Formula  System  Method  Remark  Result
free-standing Hf0.5Zr0.5O2 slab (parent phase: monoclinic P21/c, orientation: (001), cation layers: 6)  Hf and Zr in alternate planes, 2×1 cell, bare, doped with 2 La for Hf and 1 O vacancy per 53 Å² cell, dopants in the second cation layer at the face with the lower vacuum level before doping  LDA on r²SCAN+rVV10 geometries  not checked against measurements; the doped film is only metastable  La solution energy with hexagonal La2O3 as reactant and monoclinic HfO2 as product 0.395 eV per La; doping-induced change in the vacuum-level step (face with the higher undoped vacuum level minus face with the lower) 0.76 eV
free-standing (111) slab of polar orthorhombic (Pca21) HfO2 with 6 cation layers  polar axis c, with 1 × (OH⁻ added on the positive face and H⁺ added on the negative face), doped with 1 La for Hf and 1 interstitial H per 45 Å² cell, dopants in the outermost cation layer at the polarization's negative face  r²SCAN on r²SCAN+rVV10 geometries  not checked against measurements  dopant solution energy (H2O and hexagonal La2O3 consumed, monoclinic HfO2 formed) -1.787 eV per La
a free-standing (10-10) film of 6 cation layers cut from wurtzite (P63mc) AlN  3×2 cell, bare, doped with 1 La for Al per 92 Å² cell, dopants in the second cation layer  PBEsol on r²SCAN+rVV10 geometries  not checked against measurements  solution energy (taking up rock-salt LaN and giving off wurtzite AlN) 1.972 eV per La; dopant-induced shift in the vacuum-level step ΔE_vac (dopant side minus far side) -0.62 eV